Calculated properties

Q: What does DFT-PBEsol give for Na4In3RhSe8 [R-3m]?
A: The electron band mass is 0.37 m₀.